{"formula": "amorphous InGaZnO4 (cooled at 270 K/ps)", "case": "In atom (bonded to 6 O; 3.73 Å from the defect) at interstitial H (charge +1; as a hydroxyl; nearest metals Ga at 2.3 Å, Ga at 2.5 Å, In at 3.2 Å, Ga at 3.4 Å and In at 3.5 Å)", "xc": "r2SCAN", "remark": "such values missed their lab check, which had only other elements; a learned potential made the glass; includes a lasting rearrangement of the glass", "C_Q(¹¹⁵In) [MHz]": -174, "asymmetry η_Q of the quadrupole coupling tensor": 0.66}